{"compound": "Y3Cu", "space_group": "P4/mmm", "method": "r²SCAN", "ρλ perpendicular to the c-axis [10⁻¹⁶ Ω m²]": 10.29, "ρ0λ along c [10⁻¹⁶ Ω m²]": 30.54}
{"compound": "CuNi2AuN", "space_group": "P4/mmm, No. 123", "method": "SG4", "ρλ perpendicular to the c-axis [10⁻¹⁶ Ω m²]": 10.37, "ρ0λ along c [10⁻¹⁶ Ω m²]": 26.55, "νH": 0.342, "isotropic aggregate VP [km/s]": 5.244, "shear sound speed (polycrystalline) [km/s]": 2.567, "θD from elastic constants [K]": 385.8}
{"compound": "Ca2CuB", "space_group": "R3m", "method": "GGA-PBEsol", "ρλ perpendicular to the c-axis [10⁻¹⁶ Ω m²]": 15.15, "νH": 0.326}
{"compound": "Hf2TiNbN", "space_group": "P4/mmm, No. 123", "method": "GGA-PBEsol", "ρλ perpendicular to the c-axis [10⁻¹⁶ Ω m²]": 10.67, "ρ0λ along c [10⁻¹⁶ Ω m²]": 12.47, "νH": 0.280, "isotropic aggregate VP [km/s]": 5.321, "shear sound speed (polycrystalline) [km/s]": 2.942, "θD from elastic constants [K]": 386.5}
{"compound": "ZrNbC2", "space_group": "R-3m", "method": "GGA-PBEsol", "ρλ perpendicular to the c-axis [10⁻¹⁶ Ω m²]": 11.39, "ρ0λ along c [10⁻¹⁶ Ω m²]": 10.10}
{"compound": "Sc2PdCu", "space_group": "P4/mmm, No. 123", "system": "on the lattice of Sc2PdAg", "method": "r²SCAN", "ρλ perpendicular to the c-axis [10⁻¹⁶ Ω m²]": 8.189, "ρ0λ along c [10⁻¹⁶ Ω m²]": 9.215}
{"compound": "LaPtNiSi", "space_group": "R3m, No. 160", "method": "r²SCAN", "ρλ perpendicular to the c-axis [10⁻¹⁶ Ω m²]": 10.43, "ρ0λ along c [10⁻¹⁶ Ω m²]": 31.11}
{"compound": "Ba2LiCu", "space_group": "P4/mmm, No. 123", "method": "GGA-PBEsol", "ρλ perpendicular to the c-axis [10⁻¹⁶ Ω m²]": 14.86, "ρ0λ along c [10⁻¹⁶ Ω m²]": 23.77, "νH": 0.256, "isotropic aggregate VP [km/s]": 2.568, "shear sound speed (polycrystalline) [km/s]": 1.472, "θD from elastic constants [K]": 150.8}
{"compound": "Sr2MgAl", "space_group": "R3m, No. 160", "system": "on the lattice of Sr2MgZn", "method": "r²SCAN", "ρλ perpendicular to the c-axis [10⁻¹⁶ Ω m²]": 20.00, "ρ0λ along c [10⁻¹⁶ Ω m²]": 17.16}
{"compound": "Y2PtIn", "space_group": "P4/mmm, No. 123", "method": "GGA-PBEsol", "ρλ perpendicular to the c-axis [10⁻¹⁶ Ω m²]": 13.36, "ρ0λ along c [10⁻¹⁶ Ω m²]": 18.05, "νH": 0.337, "isotropic aggregate VP [km/s]": 3.759, "shear sound speed (polycrystalline) [km/s]": 1.863, "θD from elastic constants [K]": 218.7}
{"compound": "ordered ZrIn0.5Al0.5", "space_group": "P4/mmm, No. 123", "method": "r²SCAN", "ρλ perpendicular to the c-axis [10⁻¹⁶ Ω m²]": 9.684, "ρ0λ along c [10⁻¹⁶ Ω m²]": 37.66}
{"compound": "Sc2InSe", "space_group": "R3m, No. 160", "method": "r²SCAN", "ρλ perpendicular to the c-axis [10⁻¹⁶ Ω m²]": 18.00, "ρ0λ along c [10⁻¹⁶ Ω m²]": 30.22}
{"compound": "ZrTiLiIn", "space_group": "P4mm, No. 99", "method": "GGA-PBEsol", "ρλ perpendicular to the c-axis [10⁻¹⁶ Ω m²]": 38.93, "ρ0λ along c [10⁻¹⁶ Ω m²]": 36.37, "νH": 0.306, "isotropic aggregate VP [km/s]": 4.790, "shear sound speed (polycrystalline) [km/s]": 2.534, "θD from elastic constants [K]": 320.0}
{"compound": "LaIn3", "space_group": "I4/mmm", "method": "r²SCAN", "ρλ perpendicular to the c-axis [10⁻¹⁶ Ω m²]": 13.12, "ρ0λ along c [10⁻¹⁶ Ω m²]": 11.06}
{"compound": "Lu2CuAl3", "space_group": "P3m1, No. 156", "method": "GGA-PBEsol", "ρλ perpendicular to the c-axis [10⁻¹⁶ Ω m²]": 18.09, "ρ0λ along c [10⁻¹⁶ Ω m²]": 27.20, "νH": 0.232, "isotropic aggregate VP [km/s]": 4.555, "shear sound speed (polycrystalline) [km/s]": 2.690, "θD from elastic constants [K]": 333.6}
{"compound": "NbMo2Cu", "space_group": "P4/mmm, No. 123", "method": "r²SCAN", "ρλ perpendicular to the c-axis [10⁻¹⁶ Ω m²]": 7.464, "ρ0λ along c [10⁻¹⁶ Ω m²]": 7.557}
{"compound": "ZnSc2Hf", "space_group": "P4/mmm, No. 123", "system": "on the lattice of MgSc2Hf", "method": "GGA-PBEsol", "ρλ perpendicular to the c-axis [10⁻¹⁶ Ω m²]": 12.72}
{"compound": "fcc calcium metal", "system": "+1.5% uniaxial strain along [111]", "method": "WC", "ρλ perpendicular to the c-axis [10⁻¹⁶ Ω m²]": 11.52, "ρ0λ along c [10⁻¹⁶ Ω m²]": 12.57}
{"compound": "Nb2IrZn", "space_group": "P4/mmm", "method": "r²SCAN", "ρλ perpendicular to the c-axis [10⁻¹⁶ Ω m²]": 6.331, "ρ0λ along c [10⁻¹⁶ Ω m²]": 15.07}
{"compound": "Rh2In3", "space_group": "P-3m1, No. 164", "method": "GGA-PBEsol", "ρλ perpendicular to the c-axis [10⁻¹⁶ Ω m²]": 9.191, "ρ0λ along c [10⁻¹⁶ Ω m²]": 12.17, "νH": 0.339, "isotropic aggregate VP [km/s]": 4.494, "shear sound speed (polycrystalline) [km/s]": 2.220, "θD from elastic constants [K]": 278.7}
{"compound": "IrRh", "space_group": "P4/mmm, No. 123", "method": "r2SCAN+rVV10", "ρλ perpendicular to the c-axis [10⁻¹⁶ Ω m²]": 3.628, "ρ0λ along c [10⁻¹⁶ Ω m²]": 3.772}
{"compound": "ZrPdAg2", "space_group": "I4/mmm, No. 139", "method": "r²SCAN", "ρλ perpendicular to the c-axis [10⁻¹⁶ Ω m²]": 11.80, "ρ0λ along c [10⁻¹⁶ Ω m²]": 47.80}
{"compound": "RuB", "space_group": "I41md", "method": "GGA-PBEsol", "ρλ perpendicular to the c-axis [10⁻¹⁶ Ω m²]": 9.384, "ρ0λ along c [10⁻¹⁶ Ω m²]": 9.969, "energy relative to the P-6m2 phase [meV atom⁻¹]": 77.08}
{"compound": "TaZnGe2", "space_group": "P4/mmm, No. 123", "method": "GGA-PBEsol", "ρλ perpendicular to the c-axis [10⁻¹⁶ Ω m²]": 8.270, "ρ0λ along c [10⁻¹⁶ Ω m²]": 9.361}